DFT results

Crystal & Space group & System & Functional & Remark & Highest zone-center phonon [cm⁻¹] \\
\hline
SnGe & C2/m & at 2 GPa & LDA & without LO-TO splitting & 278 \\
Si2CN4 & Aea2 & -2.4% uniaxial strain along [100] & HSE06 & without LO-TO splitting & 2356 \\
MgHgS2 & R3m & - & N12 & without LO-TO splitting & 324 \\
TiAs2O6H2 & P-3 & - & SevenNet-0+D3(BJ) (machine-learned potential) & without LO-TO splitting & 2113 \\
CaCuTeF & P4/nmm & -1.5% biaxial strain in the (001) plane & PBEsol & without LO-TO splitting & 300 \\
SrTe & P63/mmc & at 1.5 GPa & PBEsol & without LO-TO splitting & 171 \\
MnIrCoGe & F-43m & - & LDA & without LO-TO splitting & 249 \\
SnSi5C2 & Amm2 & - & GFN1-xTB (tight binding) & doubtful: it relaxed to a cell whose proportions differ from the given one's by over 8%; without LO-TO splitting & 730 \\
SrAu2Si2 & I4/mmm & on the lattice of LaAu2Si2 & PBEsol & without LO-TO splitting & 398 \\
Zn2HgSe2Te & Cm & +2.25% shear strain between [100] and [010] & PBEsol & without LO-TO splitting & 209 \\
CSi7 & Cm & - & r2SCAN & without LO-TO splitting & 726 \\
K2GaBiO4 & P2/m & - & HSE06 & without LO-TO splitting & 514 \\
MgLu2GeO6 & R3 & - & PBEsol & without LO-TO splitting & 661 \\
Bi2S2Se & R-3m & +0.8% uniaxial strain along [1-100] & PET-OMat-S+D3(BJ) (machine-learned potential) & without LO-TO splitting & 256 \\
MgHfN2 & R-3m & at 5 GPa & SevenNet-l3i5 (machine-learned potential) & without LO-TO splitting & 655 \\
Si5C2Ge3 & R3m & at 6 GPa & r2SCAN & without LO-TO splitting & 765 \\
Cs2CaCl4 & I4/mmm & - & r2SCAN & without LO-TO splitting & 281 \\
Ga2GeSb2Te7 & P-3m1 & - & rVV10 & without LO-TO splitting & 165 \\
InGeGaTe3 & I4mm & +2% biaxial strain in the (100) plane, other dimensions held & r2SCAN & without LO-TO splitting & 157 \\
MoN & P63/mmc & -1.2% biaxial strain in the (11-20) plane & HSE06 & without LO-TO splitting & 658 \\
BaAgAl & P4/nmm & - & HSE06 & without LO-TO splitting & 208 \\
HfCdZn4 & P4/mmm & - & PBEsol & without LO-TO splitting & 178 \\
ZnSiAs2 & R3m & at 1.5 GPa & PBEsol & without LO-TO splitting & 434 \\
tetragonal YC2 & - & +2% biaxial strain in the (001) plane, other dimensions held & PET-OMat-S (machine-learned potential) & without LO-TO splitting & 1640 \\